Calculated properties

BN (F-43m), C on N's site, charge 0, spin 1/2, about C3v symmetry, nucleus: B with 4 N at 1.56 Å, 3.88 Å from the atom with the most spin, mean of 3 alike by DFT-HSE06 (remark: in a test radical the isotropic part was over 25% off the all-electron value) → smallest-magnitude ¹¹B A-tensor principal component -0.19 MHz, intermediate-magnitude principal value of the ¹¹B hyperfine tensor -0.24 MHz, ¹¹B principal hyperfine component Azz (largest in magnitude) 2.47 MHz, core polarisation term of the ¹¹B isotropic HFCC -0.40 MHz